[r2SCAN meta-GGA] Ti3N5 (P4/nmm): atomic volume = 10.9 Å³ per atom
[r2SCAN meta-GGA] (101̄1)-oriented Cd₆InSb₄I₃ surface (R3): surface energy σ = 0.28 J/m²